Benchmark for Ni7Zn6Ge2 (Fd-3m)

Density. Calculations give 8.58 g/cm³ with r2SCAN. Experiment gives 8.35 g/cm³ (filled Ni2Ti type, X-ray density, X-ray diffraction).

Lattice constant a. Calculations give 11.51 Å with PBE. Experiment gives 11.469 Å (filled Ni2Ti type, X-ray diffraction).